Calculated properties

Task: estimate the HISS result for interstitial silicon near the interface of SiO₂ on Si₃N₄ (2.4 Å deep in amorphous Si₃N₄ measured from interface 1, +2 state with 2 N, 1 O and 1 Si neighbours, -2 state with 2 N and 1 Si neighbours) (remark: one site in one model; includes a wider rearrangement of the stack; the defect moves or rebonds away from this site; the same calculation in HSE06 missed its lab check).
Answer: transition level above valence band of amorphous Si3N4 (+1/0) 2.07 eV